Simulation summary

Calculations on trigonal TiRe3S4Se4 [P3m1] with DFT (LDA) yield a DOS near E_F (about ±0.4 eV) of 0.774 states/eV per atom.